crystal & case & theory & remark & result \\
\hline
amorphous GaZnO_x (Ga/Zn = 1/1) & Ga atom (with a share of the trapped electrons; neighbours O at 1.83, 1.87 and 1.92 Å; nearest metal Zn at 2.48 Å; 1.68 Å from the defect) at an O vacancy (charge 0; the missing O was bonded to 1 Ga and 2 Zn; nearest metals Zn at 1.4 Å, Ga at 1.7 Å, Zn at 1.9 Å, Ga at 3.1 Å and Ga at 3.4 Å) & DFT (r2SCAN) & not checked against measurements; a learned potential made the glass; with the core hole its sign may differ & Ga 1s binding energy shift in the initial-state approximation, relative to the Ga mean in the pristine film 0.05 eV; Ga 1s BE shift (initial state only, same atom, defective minus pristine) 0.16 eV \\
P42/nmc-phase Hf0.5Zr0.5O2 whose cation sites are 12.5% Cr and whose O sites are 3.12% vacant, the vacancies compensating the dopant & stress-free, Hf14Zr14Cr4O62 SQS supercell, one configuration & DFT-PBEsol & the same calculation in r2SCAN+rVV10 missed its lab check; the tetragonal cell is distorted, and is tetragonal only on average & energy relative to the polar orthorhombic Pca2_1 phase 13.8 meV per formula unit \\
bare m-HfO2(001) surface & Cl atom (bonded to B, and to 2 Hf of the surface; one of 2 alike) of intact adsorbed BCl3, adsorption density 0.95 nm⁻² & r2SCAN+rVV10 & the surface is metastable, as it has a lower form; at best metastable, as a reacted form is lower; a bond of the surface opens & chlorine–boron bond length 1.97 Å; minimum Cl–Hf bond distance to the substrate 2.72 Å; max. Cl-Hf bond length (adsorbate-substrate) 3.09 Å; vertical distance above the highest heavy atom of the adsorbate-free surface 1.2 Å \\
added Rh atom in borophosphosilicate glass, 3 B + 2 P per 14 Si & for q = 0, averaged over cells with only the lowest-energy site of each counted & HSE06 on r2SCAN geometries & not checked against measurements; the glass is a bond-switching model & solution energy (atomic Rh reference) -1.41 eV \\
AlAs (space group F-43m) doped with 3.4×10²⁰ cm⁻³ S occupying 1.56% of the As sublattice & periodic charge-neutral doping, pristine r2SCAN lattice constants, SOC not included & HSE06 on r2SCAN geometries & not checked against measurements & ΔE of the lowest split CBM level (doped minus undoped) -0.087 eV; spectral weight of the lowest sublevel of the split CBM 31 %; ΔE of the second-lowest split CBM level (doped minus undoped) -0.026 eV; spectral weight of the second-lowest level of the split conduction band edge 66 % \\
hydroxylated wurtzite ZnO(0001), with 5.6 bridging OH per nm² & reaction O-H* + Ta(NMe2)5 → O-Ta(NMe2)4* + HNMe2 (first ligand exchange), 1.08 nm² cell & rev-vdW-DF2//r2SCAN+rVV10 & r2SCAN+rVV10 missed its lab check on barriers; the path ends above the lowest product, and the step's own rise may be far lower; the polar slab has an unscreened field & overall energy barrier including desorption (largest rise from any state to a later one) 0.90 eV \\
aqueous [Pd(C3H2O4)2]²⁻ ion & square planar, singlet, ligand bound by 4 carboxyl O; ligand, in any protonation state: malonate & B3LYP-D4/C-PCM with no outer waters & - & zero-point energy correction 288.1 kJ/mol; coordination number of palladium 4 \\
LaF3 surface with (0001) orientation & ligand transfer F* + HBr → Br* + HF, which hands Br to a top La atom (originally bonded to 9 F), cell area 1.33 nm² & transition-state theory on r2SCAN+rVV10 & this method missed its lab check on barriers; a lower path may exist; the products lie above the transition state & lg(k/s⁻¹) at 150 °C, reactant already adsorbed 11.0; lg(k/s⁻¹) at 250 °C, reactant already adsorbed 11.2; lg(k/s⁻¹) at 350 °C, reactant already adsorbed 11.4 \\
SiHCl3(ads) → SiHCl2(ads) + Cl(ads) on Si-terminated CoSi2(111) at an EtCp precoverage of 3.4 nm⁻² & A = 1.49 nm² & optB88-vdW//rev-vdW-DF2 & the same calculation in rev-vdW-DF2 missed its lab check on clean surfaces' barriers; the layer rearranges into a lower form than its reference; the layer has a lower arrangement that the search missed; the barrier may be too high, as the path starts above the reactants' lowest state; the barrier may be too low, as DFT didn't follow the whole path & reverse E_a relative to isolated adsorbed products 1.78 eV \\
rhombohedral perovskite lanthanum aluminium oxide & F_O-Ca_La associate, charge 0, atom: O with 2 Al at 1.88 to 1.89 Å, 1 Ca at 2.52 Å and 3 La at 2.56 to 2.78 Å, 2.5 Å from the defect & DFT (r2SCAN) & - & ground-state Bader charge of O -1.57 e; change in O Bader charge relative to the perfect crystal -0.02 e \\
amorphous-phase SrTiO3 & reaction Sr-O + NH3 → Sr-NH2 + H-O of one molecule with one Sr-O bond, at the bond site of the lowest-energy saddle point identified & r2SCAN+rVV10 & barely checked against measurements; a learned potential made the glass; probably about 0.2 eV too low, to judge by coupled cluster on molecules; the search is unsure in glasses with a metal; the attacked bond doesn't fully break & barrier to reaction from the molecule's energetically most favourable state beside the bond 0.54 eV \\
bixbyite scandium sesquioxide & V_Sc, Sc site in a shell of 6 O, mean radius 2.12 Å, charge states -2 and -3 with net moments of 1 μB and 0 μB respectively & DD-r2SCAN & one charge is never the lowest (negative U); the carrier changes its orbital on the way; such barriers missed their lab check, and real ones can be far lower & classical e⁻ capture barrier (CCD curve crossing, q_initial = -2) 1.92 eV; Marcus barrier for conduction-band electron capture by the -2 charge state 1.98 eV; Marcus barrier for hole capture in charge state -3 0.10 eV \\
Co at the Cu(111)/Mo(110) coincidence interface & one solute per 1.11 nm² of interface, lattice-matched at 10:8 surface cells with a 5.3° twist, mismatch strain of 0.3% and -1.7% taken up by Mo & RPBE & the same calculation in r2SCAN missed its lab check; an idealized interface, with no sites tried inside the Mo; the conductor would break within itself first & ΔW_sep per solute atom (Rice-Wang), solute on the Mo fracture surface, negative for embrittlement 0.16 eV \\
Nb_2 on Si(111) terminated with 1 ML CH3, counted as one CH3 per top Si atom & lowest-energy structure found, unreacted with the surface & r2SCAN+rVV10 & this method missed its lab check; rests on an intact structure that is metastable against reacting with the surface & energy per atom relative to the bulk metal 4.67 eV; average binding energy per atom of the supported cluster, free-atom reference (positive = bound) 2.09 eV \\
reaction Rh(hfac)(CO)2* → Rh(CF3C(O)CC(CF3)O)(CO)2* + H* on Rh(211) precovered with 5.6 CO per nm² & 1.78 nm² cell, hfac: hexafluoroacetylacetonate & RPBE//rev-vdW-DF2 & the reactant is unbound in this method, so this means little & activation barrier relative to the adsorbed reactant 1.08 eV \\
initially bare monoclinic WO3(001), after adsorbing 2.8 HF per nm² & 1.08 nm² cell & r2SCAN+rVV10 & - & mean Bader charge per added fluorine atom bonded to 1 W -0.66 e; mean F-W bond length for added fluorine bonded to 1 W 1.917 Å \\